1. LiYS2 (lithium yttrium sulfide) [R-3m]: Meep, on r2SCAN with the gap of HSE06 wire-grid polarizer extinction ratio at 248 nm 28.9 dB, wire-grid polarizer transmittance at 248 nm 46 %
2. Cd2ZnAsI3 [Pm]: r2SCAN+rVV10 mass density 5.02 g/cm3, ΔE vs. competing phases 33 meV/atom, cohesive energy of the solid 2.17 eV atom⁻¹
3. KNiF5 (potassium nickel fluoride) [P212121], wavelength: 193: HSE06 with independent particles α at 193 nm based on the HSE06 electronic structure 71.58 per μm, electronic contribution to the relative permittivity from HSE06 bands at the independent-particle level 2.90, Abbe number νd calculated with HSE06 bands 14.5
4. InSi2P [Pmn21]: r2SCAN electronic dielectric constant 11.12